{"formula": "SrCaPd4Sn2", "sg": "P-6m2", "case": "antimony dopant on a tin site (Sb(Sn)), 1 in 8", "xc": "PBEsol", "remark": "doubtful: the cell isn't fully relaxed", "substitution energy [eV]": -0.10}